According to DFT (r2SCAN), monoclinic ordered Sc$_2$Te$_{0.5}$Se$_{2.5}$ (C2) (+1.2% uniaxial strain along [100]) has a harmonic mean of the directional hole effective masses of 0.397 m_0, an energy difference ΔE with respect to the unstrained lattice of 0.800 meV/atom and an applied uniaxial stress (σ > 0 for tension) of 0.887 GPa.

According to hybrid DFT (HSE06), triclinic TeSe$_3$O (P1) (+3% biaxial strain in the (001) plane) has a calculated E$_g$^dir of 1.962 eV.

At the DFT (LDA) level, rhombohedral In$_4$Ga$_3$P$_6$Sb (R3m) (on the lattice of In4Ga3As6Sb) shows a calculated electronic band gap of 0.0 eV.

At the BEEF-vdW level, tetragonal Sr$_2$Pd$_3$ZnGe$_4$ (P$\bar{4}$m2) (-1% uniaxial strain along [001]) shows an average DOS within approximately ±0.2 eV of the Fermi level of 0.443 states/eV per atom.

According to DFT-PBEsol, trigonal FeCoSi (P3m1) has an average DOS within approximately ±0.2 eV of the Fermi level of 0.683 states/eV per atom, a spin polarization P close to the Fermi level of -21.86 % and a maximum atom-resolved spin moment of 2.601 μB.

At the DFT (r2SCAN) level, Mn2PtPdNi2 (P4/mmm) (at 2 GPa) shows a total magnetic moment per atom of 1.7 Bohr magnetons per atom.

At the DFT-PBEsol level, Fe6CoPt2Rh (P4mm) shows a total magnetic moment per atom of 1.9 Bohr magnetons per atom.

At the DFT (r2SCAN) level, Pb2TeSe (P4/mmm) (remark: doubtful) shows a mean Fermi velocity ⟨v$_F$⟩ of 3.598 10⁵ m/s.

At the SG4 level, orthorhombic Zr$_2$MnCu (Immm) (-3% biaxial strain in the (001) plane) shows an average DOS within approximately ±0.4 eV of the Fermi level of 0.864 states/eV per atom, an energy difference ΔE with respect to the unstrained lattice of 18.20 meV/atom and a mean in-plane normal stress in the tension-positive convention of -5.790 GPa.

According to r2SCAN+D3(BJ), triclinic ZrSeTe (P$\bar{1}$) (remark: doubtful: it includes the strain energy of another functional's geometry) has an E$_{form}$ of -1.3 eV per atom.

At the DFT-PBEsol level, Zr2V2S7Se (Cm) shows an average DOS within approximately ±0.4 eV of the Fermi level of 0.514 states/eV per atom, a spin polarization P close to the Fermi level of 39.56 % and a maximum atom-resolved spin moment of 0.689 μB.

According to PET-OMat-S (machine-learned potential), tetragonal LaRuFeSi$_2$ (I$\bar{4}$m2) has a G$_{VRH}$ of 69.53 GPa, a Young's modulus (Voigt–Reuss–Hill average) of 173.1 GPa, an elastic stiffness constant C$_{11}$ of 221.9 GPa, an elastic stiffness constant C$_{12}$ of 96.35 GPa, an elastic stiffness constant C$_{13}$ of 67.91 GPa and an elastic stiffness constant C$_{33}$ of 143.7 GPa.

At the TM level, orthorhombic ordered Cd$_{0.2}$Hg$_{0.6}$Mg$_{0.2}$Se (Imm2) (remark: doubtful: the gap is so narrow that the bands may be crossed or inverted) shows a calculated electronic band gap of 0.1 eV.

According to DFT (LDA), trigonal SiSe$_2$ (P$\bar{3}$m1) has a calculated electronic band gap of 0.2 eV. Measurements on SiSe2 (phase not stated) find a band gap of 2.4 eV.

According to DFT (r2SCAN), orthorhombic Pb$_3$SnSeTe$_2$S (Pmm2) (+1.6% biaxial strain in the (001) plane, other dimensions held) has a calculated electronic band gap of 0.4 eV.

At the DFT-PBEsol level, cubic Mn$_3$VRh$_4$ (Im$\bar{3}$m) shows a bulk modulus B$_0$ of 211 GPa.

At the rev-vdW-DF2 level, tetragonal CrFe$_2$Ni$_5$ (I4/mmm) (remark: doubtful) shows a total magnetic moment per atom of 0.6 Bohr magnetons per atom.

According to LC-ωPBE, monoclinic LuWN$_3$ (C2/m) has a calculated electronic band gap of 6.7 eV.

At the LAK level, MnP-type WP (Pnma) shows an average DOS within approximately ±0.2 eV of the Fermi level of 0.344 states/eV per atom.

According to rVV10, monoclinic TiSnS$_2$Se$_2$ (C2/m) has a volume of 23 Å³ per atom.

According to rev-vdW-DF2, rhombohedral SbGaSeTe$_2$ (R3m) (at 1 GPa) has a calculated electronic band gap of 0.0 eV.

At the MACE-MPA-0 (machine-learned potential) level, tetragonal ScAgCr$_2$O$_8$ (I$\bar{4}$m2) (at 12 GPa) shows a volume of 12 Å³ per atom.

At the DFT-PBEsol level, CaCe3Se4 (Cmmm) shows a bulk modulus B$_0$ of 67 GPa.

According to DFT-PBEsol, tetragonal Sc$_3$Ni$_2$Hg (P4/mmm) has an average DOS within approximately ±0.2 eV of the Fermi level of 0.687 states/eV per atom, a G$_{VRH}$ of 45.07 GPa, a Young's modulus (Voigt–Reuss–Hill average) of 118.5 GPa, an elastic stiffness constant C$_{11}$ of 172.7 GPa, an elastic stiffness constant C$_{12}$ of 65.17 GPa and an elastic stiffness constant C$_{13}$ of 84.27 GPa.

According to r2SCAN+rVV10, trigonal NaCuCdS$_2$ (P3m1) (at 3 GPa) (remark: doubtful) has a harmonic mean of the directional hole effective masses of 0.368 m_0.

At the HSE12s level, Zr2CoNiSi2 (C2/m) (-1.5% uniaxial strain along [100]) shows a calculated electronic band gap of 0.0 eV.

According to DFT (r2SCAN), tetragonal Ba$_3$GeS$_4$ (P4/mmm) has a volume of 30 Å³ per atom.

At the PET-OMat-S (machine-learned potential) level, tetragonal Co$_2$PtPd (P4/nmm) shows a wavenumber of the lowest-lying optical phonon at the Brillouin zone centre (negative if imaginary) of 55.10 cm⁻¹.

According to hybrid DFT (HSE06), monoclinic IrTaO$_4$ (P2/c) has a calculated electronic band gap of 1.9 eV.

At the MACE-MPA-0 (machine-learned potential) level, orthorhombic RhIn$_3$ (Cmcm) shows a bulk modulus B$_0$ of 74 GPa.

At the DFT-PBEsol level, In2Al3NSb4 (R3m) shows a volume of 27 Å³ per atom.

At the PET-OMat-S (machine-learned potential) level, IrAlF6 (R-3) shows a wavenumber of the lowest-lying optical phonon at the Brillouin zone centre (negative if imaginary) of 145.6 cm⁻¹.